Simulation summary

According to r2SCAN+rVV10, OsSiS (P2<sub>1</sub>/c) has a magnetization M of 0.00 Bohr magnetons per atom.

At the r2SCAN level, a (11-20)-oriented ZnWN<sub>2</sub> surface (R3m) shows an E<sub>surf</sub> of 2.55 J m-2.